Calculated properties

Q: What does HSE06 give for Ti4GaSiC2 (P-6m2) (at the lattice parameters of Ti4CdSiC2)?
A: The mean density of states in a window of roughly ±0.2 eV centred on EF is 0.296 states/eV per atom.

Q: What does LDA give for V3Fe (Pm-3n)?
A: The mean density of states in a window of roughly ±0.2 eV centred on EF is 0.818 states/eV per atom.

Q: What does PBEsol give for ZrTi2Si2 (P4/mbm) (uniaxial [001] strain of -3%)?
A: The mean density of states in a window of roughly ±0.2 eV centred on EF is 0.734 states/eV per atom, the energy relative to the unstrained structure is 7.862 meV/atom and the uniaxial stress σ (positive in tension) is -5.490 GPa.

Task: estimate the LAK result for Ti3Ru2Cu (P-3m1).
Answer: mean density of states in a window of roughly ±0.2 eV centred on EF 0.543 states/eV per atom

Task: estimate the rev-vdW-DF2 result for Sc6MgZnO2 (Fm-3m) (biaxially strained by +1.6% in the (110) plane, cell otherwise fixed).
Answer: mean density of states in a window of roughly ±0.2 eV centred on EF 0.500 states/eV per atom

Task: estimate the OFR2 result for cubic Nb3Sn.
Answer: mean density of states in a window of roughly ±0.2 eV centred on EF 1.482 states/eV per atom

Q: What does PBEsol give for CaNi2As2 (P4/nmm) (biaxially strained by -4.5% in the (001) plane, cell otherwise fixed) (remark: doubtful: the k-mesh, or the interpolation on it, may be too coarse)?
A: The mean density of states in a window of roughly ±0.2 eV centred on EF is 0.530 states/eV per atom.

Q: What does LDA give for V2RhPd (P4/mmm)?
A: The mean density of states in a window of roughly ±0.2 eV centred on EF is 1.006 states/eV per atom and the average Fermi velocity is 3.616 10⁵ m/s.

Task: estimate the r2SCAN+D3(BJ) result for 1T-PtSe2.
Answer: mean density of states in a window of roughly ±0.2 eV centred on EF 0.154 states/eV per atom and average Fermi velocity 3.427 10⁵ m/s

Q: What does AM05 give for TaPd8 (I4/mmm)?
A: The mean density of states in a window of roughly ±0.2 eV centred on EF is 0.784 states/eV per atom.

Task: estimate the r2SCAN result for Mg3GaSn4 (Pmmm) (+1% equibiaxial strain in (001)).
Answer: mean density of states in a window of roughly ±0.2 eV centred on EF 0.402 states/eV per atom

Q: What does r2SCAN-L give for W2HfVN4 (R3m)?
A: The mean density of states in a window of roughly ±0.2 eV centred on EF is 0.293 states/eV per atom, the spin polarization near the Fermi level is -11.97 % and the max. atomic spin moment ms is 1.152 μB.

Q: What does LDA give for TaP (Cmcm) (+1% equibiaxial strain in (001))?
A: The mean density of states in a window of roughly ±0.2 eV centred on EF is 0.483 states/eV per atom, the average Fermi velocity is 4.751 10⁵ m/s, the energy relative to the unstrained structure is 3.879 meV/atom and the mean in-plane stress (negative in compression) is 4.310 GPa.

Task: estimate the PBEsol result for Y4HfNi5 (P4/mmm).
Answer: mean density of states in a window of roughly ±0.2 eV centred on EF 0.740 states/eV per atom

Task: estimate the r2SCAN result for TiCo5Pt4 (P4/mmm).
Answer: mean density of states in a window of roughly ±0.2 eV centred on EF 0.785 states/eV per atom, spin polarization near the Fermi level -62.54 % and max. atomic spin moment ms 2.121 μB

Q: What does HSE06+D3(BJ) give for Hf2TiSe4Te2 (C2/m)?
A: The mean density of states in a window of roughly ±0.2 eV centred on EF is 0.108 states/eV per atom.